Simulation summary

Q: What does r2SCAN shifted to the HSE06 gap give for BaLiO5Pu (C2/c, #15)?
A: The refractive index at 589 nm in a direction 31° from the a axis is 2.15, the index of refraction along b at a wavelength of 589 nm is 2.16 and the 589 nm refractive index for polarization 54° off the c-axis is 2.20.

Q: What does r2SCAN+rVV10 shifted to the HSE06 gap give for HgC10N2H8Br2 (Cmmm)?
A: The RI at 589 nm (along a) is 2.13, the index of refraction along b at a wavelength of 589 nm is 2.09 and the refractive index at 589 nm for light polarized along c is 1.75.